Simulation summary

crystal	space group	case	theory	remark	nominal tensile strain at the stress maximum [%]
TaN	P-62m, no. 189	ε-phase, tensile loading axis [2-1-10], lateral and shear stresses relaxed	RPBE	not checked against measurements	20
CdTe	F-43m	in tension along [221], other stresses relaxed	GGA-PBEsol	not checked against measurements	20
BaTiO3	P4mm	tetragonal perovskite structure, in tension along [111], other stresses relaxed	r²SCAN	not checked against measurements; in r2SCAN the structure is unstable, or nearly so, even before it's strained; the structure may change to another form before the highest stress; earlier instabilities weren't tested	11.9
TiO2	P42/mnm, no. 136	rutile-type, [001] uniaxial tension, all other stress components relaxed	r²SCAN	not checked against measurements; in r2SCAN an instability sets in before the peak	35
LiF	Fm-3m, no. 225	[110] tensile deformation with full transverse and shear relaxation	GGA-PBEsol	not checked against measurements; in r2SCAN an instability sets in before the peak	27.5
Cu	Fm-3m, no. 225	[211] tensile deformation with full transverse and shear relaxation	RPBE	not checked against measurements; in r2SCAN an instability sets in before the peak	20